First-principles data

Task: estimate the DFT (r2SCAN) result for interstitial C in Ni3Ga2Ge (P212121).
Answer: binding energy of a single interstitial C atom -3.23 eV, lattice volume expansion due to a single carbon interstitial 15.8 Å3 and M_tot(host cell + one C atom) − M_tot(host cell) 0.00 μB

Task: estimate the DFT (r2SCAN) result for interstitial C in Eu1 Pd6 Y1 (P4/mmm, #123).
Answer: binding energy of a single interstitial C atom -0.07 eV, lattice volume expansion due to a single carbon interstitial 4.9 Å3 and M_tot(host cell + one C atom) − M_tot(host cell) 0.00 μB

Task: estimate the DFT (r2SCAN) result for interstitial C in Lu1 Ni4 Sn1 (F-43m, #216).
Answer: binding energy of a single interstitial C atom -1.20 eV, lattice volume expansion due to a single carbon interstitial 14.6 Å3 and M_tot(host cell + one C atom) − M_tot(host cell) 1.46 μB

Task: estimate the DFT (r2SCAN) result for interstitial C in Hf6Ni16Ge7 (Fm-3m).
Answer: binding energy of a single interstitial C atom 1.49 eV, lattice volume expansion due to a single carbon interstitial 1.0 Å3 and M_tot(host cell + one C atom) − M_tot(host cell) 0.00 μB